Computed values

When La3LuW6O24 [P1] is calculated with HSE06 hybrid DFT, the onset of strong absorption (10 per μm) is 5.512 eV, the reflectance at 589 nm is 11.71 %, the refractive index at 589 nm is 2.040, the extinction coefficient at 589 nm is 0.000, the refractive index at 193 nm is 2.724 and the extinction coefficient at 193 nm is 0.923.

When MgTeMoO6 [P21212] is calculated with rev-vdW-DF2, the onset of strong absorption (10 per μm) is 3.140 eV, the reflectance at 589 nm is 18.13 %, the refractive index at 589 nm is 2.483, the extinction coefficient at 589 nm is 0.000, the refractive index at 193 nm is 2.453 and the extinction coefficient at 193 nm is 1.469.

We ran GW (G0W0@PBE) on triclinic ordered AgBTe$_{0.25}$S$_{0.25}$Se$_{1.5}$ [P1, No. 1] and found that its onset of strong absorption (10 per μm) is 2.985 eV, its reflectance at 589 nm is 26.47 %, its refractive index at 589 nm is 3.120, its extinction coefficient at 589 nm is 0.001, its refractive index at 193 nm is 2.126 and its extinction coefficient at 193 nm is 1.980.

When monoclinic Mg$_{4}$SSe$_{2}$SnTe$_{2}$ [Pm, No. 6] is calculated with HSE06 hybrid DFT, the onset of strong absorption (10 per μm) is 2.398 eV, the reflectance at 589 nm is 31.92 %, the refractive index at 589 nm is 3.595, the extinction coefficient at 589 nm is 0.077, the refractive index at 193 nm is 2.019 and the extinction coefficient at 193 nm is 2.202.

When monoclinic AlGaSSeTe [Cc, No. 9] is calculated with HSE06 hybrid DFT, the onset of strong absorption (10 per μm) is 3.552 eV, the reflectance at 589 nm is 18.54 %, the refractive index at 589 nm is 2.512, the extinction coefficient at 589 nm is 0.000, the refractive index at 193 nm is 2.518 and the extinction coefficient at 193 nm is 2.065.

When hexagonal platinum(IV) sulfide (PtS$_{2}$) [P6$_{3}$mc, No. 186] is calculated with r²SCAN+D3(BJ), the onset of strong absorption (10 per μm) is 1.674 eV, the reflectance at 589 nm is 46.91 %, the refractive index at 589 nm is 4.723, the extinction coefficient at 589 nm is 1.684, the refractive index at 193 nm is 2.158 and the extinction coefficient at 193 nm is 1.071.

When triclinic ordered FeSi$_{1.5}$Ge$_{2.5}$As$_{1.5}$P$_{2.5}$ [P1, No. 1] is calculated with r2SCAN meta-GGA, the onset of strong absorption (10 per μm) is 1.892 eV, the reflectance at 589 nm is 46.79 %, the refractive index at 589 nm is 5.187, the extinction coefficient at 589 nm is 0.844, the refractive index at 193 nm is 1.499 and the extinction coefficient at 193 nm is 3.030.

We ran r2SCAN meta-GGA on orthorhombic ordered Al$_{1.5}$Ga$_{0.5}$GeO$_{5}$ [Pnn2, No. 34] and found that its onset of strong absorption (10 per μm) is 5.874 eV, its reflectance at 589 nm is 7.104 %, its refractive index at 589 nm is 1.727, its extinction coefficient at 589 nm is 0.000, its refractive index at 193 nm is 1.999 and its extinction coefficient at 193 nm is 0.241.

When rhombohedral Ag$_{3}$FS$_{3}$Te [R3m, No. 160] is calculated with M06-HF, the onset of strong absorption (10 per μm) is 8.093 eV, the reflectance at 589 nm is 9.476 %, the refractive index at 589 nm is 1.889, the extinction coefficient at 589 nm is 0.000, the refractive index at 193 nm is 2.173 and the extinction coefficient at 193 nm is 0.000.

When rhombohedral ordered OsSi$_{0.25}$Ge$_{0.75}$ [R3, No. 146] is calculated with GW (G0W0@PBEsol), the onset of strong absorption (10 per μm) is 1.249 eV, the reflectance at 589 nm is 48.91 %, the refractive index at 589 nm is 4.944, the extinction coefficient at 589 nm is 1.838, the refractive index at 193 nm is 3.284 and the extinction coefficient at 193 nm is 2.423.

We ran PBEsol0 on cubic ordered LiCu$_{3}$Zr$_{0.5}$Ti$_{0.5}$Te$_{4}$ [F$\bar{4}$3m, No. 216] and found that its onset of strong absorption (10 per μm) is 3.029 eV, its reflectance at 589 nm is 24.01 %, its refractive index at 589 nm is 2.922, its extinction coefficient at 589 nm is 0.000, its refractive index at 193 nm is 2.183 and its extinction coefficient at 193 nm is 1.701.

We ran DFT (PBEsol) on Cd2Al8As7PS2 [Pm] and found that its onset of strong absorption (10 per μm) is 2.744 eV, its reflectance at 589 nm is 31.45 %, its refractive index at 589 nm is 3.547, its extinction coefficient at 589 nm is 0.143, its refractive index at 193 nm is 1.369 and its extinction coefficient at 193 nm is 2.478.

When monoclinic N$_{3}$PSi$_{4}$ [C2/m, No. 12] is calculated with r²SCAN0, the onset of strong absorption (10 per μm) is 3.160 eV, the reflectance at 589 nm is 21.17 %, the refractive index at 589 nm is 2.700, the extinction coefficient at 589 nm is 0.099, the refractive index at 193 nm is 2.549 and the extinction coefficient at 193 nm is 1.099.

When rhombohedral NbO$_{8}$Sr$_{3}$Ta [R3m, No. 160] is calculated with HSE06 hybrid DFT, the onset of strong absorption (10 per μm) is 6.894 eV, the reflectance at 589 nm is 8.809 %, the refractive index at 589 nm is 1.844, the extinction coefficient at 589 nm is 0.000 and the refractive index at 193 nm is 2.329.

We ran rev-vdW-DF2 on WMoS2Te2 [Pm] and found that its onset of strong absorption (10 per μm) is 1.473 eV, its reflectance at 589 nm is 44.22 %, its refractive index at 589 nm is 4.602, its extinction coefficient at 589 nm is 1.271, its refractive index at 193 nm is 1.468 and its extinction coefficient at 193 nm is 2.156.

When orthorhombic sodium tetrathioarsenate (Na$_{3}$AsS$_{4}$) [Pmn2$_{1}$, No. 31] is calculated with revTPSS, the onset of strong absorption (10 per μm) is 3.205 eV, the reflectance at 589 nm is 12.85 %, the refractive index at 589 nm is 2.118, the extinction coefficient at 589 nm is 0.000, the refractive index at 193 nm is 2.584 and the extinction coefficient at 193 nm is 1.326.